DFT results

We ran DFT-r2SCAN on Ag5F2 (space group C2/m, No. 12) and found that its resistivity times mean free path along worst axis is 63.4 ×10⁻¹⁶ Ω m².